crystal, space group, theory, result
Mn3VSe8, R-3m, r2SCAN with spin–orbit coupling, orbital magnetic moment of manganese with spins along c 0.029 μB; Mn orbital magnetic moment (spin quantization axis along a) 0.027 μB
MnRhPdPt, Pmmm, r2SCAN with spin–orbit coupling, orbital magnetic moment of manganese with spins along c 0.025 μB; Mn orbital magnetic moment (spin quantization axis along a) 0.031 μB
Rb3K3CrI8, C2/m, r2SCAN with spin–orbit coupling, orbital moment μ_L of Cr for spins parallel to [−0.03 0 1] 0.018 μB
FeNiPt4, Cmmm, r2SCAN with spin–orbit coupling, Fe orbital magnetic moment (spin quantization axis along a) 0.061 μB; Ni orbital magnetic moment (spin quantization axis along a) -0.003 μB; orbital magnetic moment of iron with spins along c 0.063 μB; orbital magnetic moment of nickel with spins along c -0.003 μB
Co2Ni5Pt2, C2/m, r2SCAN with spin–orbit coupling, orbital moment μ_L of Co with magnetisation parallel to [201] 0.069 μB; orbital moment μ_L of Pt with magnetisation parallel to [201] 0.083 μB; orbital moment μ_L of Pt for b-axis magnetisation 0.094 μB
FeIr, R-3m, r2SCAN with spin–orbit coupling, Fe orbital magnetic moment (spin quantization axis along a) 0.068 μB
InVF6, P-31c, r2SCAN with spin–orbit coupling, orbital magnetic moment of vanadium with spins along c -0.027 μB; orbital moment μ_L of V with magnetisation parallel to [1 −1 0] -0.038 μB
Mn2Pd5Sn, Pbam, r2SCAN with spin–orbit coupling, Mn orbital magnetic moment (spin quantization axis along a) 0.014 μB; orbital magnetic moment of manganese with spins along c 0.013 μB